Q: What does r2SCAN + spin-orbit coupling give for Sn$_{2}$Mn$_{3}$Ge (P6/mmm)?
A: The magnetocrystalline anisotropy constant is 0.54 MJ/m³, the magnetocrystalline anisotropy energy is 0.12 meV per magnetic atom and the μ₀H_a is 1.7 T.

Q: What does r2SCAN + spin-orbit coupling give for Ga$_{3}$Co$_{5}$ (Cmmm)?
A: The magnetocrystalline anisotropy constant is 0.021 MJ/m³ and the magnetocrystalline anisotropy energy is 0.0024 meV per magnetic atom.

Task: estimate the r2SCAN + spin-orbit coupling result for CoYP (I4$_{1}$md).
Answer: magnetocrystalline anisotropy constant -0.55 MJ/m³ and magnetocrystalline anisotropy energy -0.17 meV per magnetic atom

Task: estimate the r2SCAN + spin-orbit coupling result for Rh$_{4}$Cr$_{3}$Mo (I4/mmm).
Answer: magnetocrystalline anisotropy constant -0.90 MJ/m³ and magnetocrystalline anisotropy energy -0.21 meV per magnetic atom

Q: What does r2SCAN + spin-orbit coupling give for PdNi$_{2}$Fe$_{3}$ (Cmmm)?
A: The magnetocrystalline anisotropy constant is 0.38 MJ/m³, the magnetocrystalline anisotropy energy is 0.034 meV per magnetic atom, the μ₀H_a is 0.57 T, the magnetic hardness parameter κ is 0.41 and the theoretical maximum energy product is 507 kJ/m³.

Q: What does r2SCAN + spin-orbit coupling give for CoY$_{2}$P (Amm2)?
A: The magnetocrystalline anisotropy constant is 0.049 MJ/m³ and the magnetocrystalline anisotropy energy is 0.025 meV per magnetic atom.

Task: estimate the r2SCAN + spin-orbit coupling result for Mg3MnN4 (Pmn21).
Answer: magnetocrystalline anisotropy constant 0.012 MJ/m³ and magnetocrystalline anisotropy energy 0.0071 meV per magnetic atom

Q: What does r2SCAN + spin-orbit coupling give for Ba2RhPt4Sb3 (P-4m2)?
A: The magnetocrystalline anisotropy constant is -1.04 MJ/m³ and the magnetocrystalline anisotropy energy is -1.5 meV per magnetic atom.